Computed values

formula, symmetry, functional, result
KTlCrO₄, "Cmcm, No. 63", DFT-r2SCAN, Cr–O nearest-neighbor distance 1.64 Å; K–O nearest-neighbor distance 2.74 Å; Tl–O nearest-neighbor distance 2.74 Å
LaPdAuSn₂, "P2₁/m, No. 11", DFT-r2SCAN, Pd–Sn nearest-neighbor distance 2.65 Å; Au–Sn nearest-neighbor distance 2.67 Å; La–Pd nearest-neighbor distance 3.30 Å
Ca₃Cr₂O₇, "I4/mmm, No. 139", r2SCAN+U, Cr–O nearest-neighbor distance 1.86 Å; Ca–O nearest-neighbor distance 2.28 Å
Ca₃YPu₂N₆, "C2/m, No. 12", DFT-r2SCAN, Pu–N nearest-neighbor distance 2.25 Å; Y–N nearest-neighbor distance 2.41 Å; Ca–N nearest-neighbor distance 2.51 Å
V₃Fe₅B₂, "P4/mbm, No. 127", DFT-r2SCAN, Fe–B nearest-neighbor distance 2.04 Å; V–Fe nearest-neighbor distance 2.38 Å; V–B nearest-neighbor distance 2.41 Å
Ba₂Au₄Sn₃Ge, "P4̄m2, No. 115", DFT-r2SCAN, Au–Ge nearest-neighbor distance 2.76 Å; Au–Sn nearest-neighbor distance 2.76 Å; Ba–Au nearest-neighbor distance 3.66 Å
TiMo, "Cmmm, No. 65", DFT-r2SCAN, Ti–Mo nearest-neighbor distance 2.66 Å
In₅I₅Br, "C2/m, No. 12", r2SCAN+rVV10, In–I nearest-neighbor distance 3.21 Å; In–Br nearest-neighbor distance 3.24 Å
Fe₃Zn, "Pm3̄m, No. 221", DFT-r2SCAN, nearest-neighbour spacing d(Fe–Fe) 2.58 Å; Fe–Zn nearest-neighbor distance 2.58 Å
Rb₂PuO₂Cl₄, "C2/m, No. 12", r2SCAN+rVV10, Pu–O nearest-neighbor distance 1.74 Å; Pu–Cl nearest-neighbor distance 2.66 Å; Rb–O nearest-neighbor distance 3.28 Å
Cs₃ThI₇, "Cm, No. 8", r2SCAN+rVV10, Th–I nearest-neighbor distance 3.09 Å; Cs–I nearest-neighbor distance 3.68 Å
Cs₅U₂F₁₂, "C2/m, No. 12", r2SCAN+U, U–F nearest-neighbor distance 2.29 Å; Cs–F nearest-neighbor distance 2.78 Å
Hf₂MnAl, "P4/mmm, No. 123", DFT-r2SCAN, Hf–Mn nearest-neighbor distance 2.73 Å; Hf–Al nearest-neighbor distance 2.89 Å
Sr₃Mn₂NbO₉, "P3̄m1, No. 164", r2SCAN+U, Mn–O nearest-neighbor distance 1.93 Å; Nb–O nearest-neighbor distance 1.97 Å; Sr–O nearest-neighbor distance 2.70 Å
YNiAuSi₂, "I4̄m2, No. 119", DFT-r2SCAN, nearest-neighbour spacing d(Si–Si) 2.33 Å; Au–Si nearest-neighbor distance 2.43 Å; Ni–Si nearest-neighbor distance 2.43 Å; Y–Si nearest-neighbor distance 3.10 Å
TiTaPdCu, "P4mm, No. 99", DFT-r2SCAN, Ta–Cu nearest-neighbor distance 2.65 Å; Ti–Pd nearest-neighbor distance 2.66 Å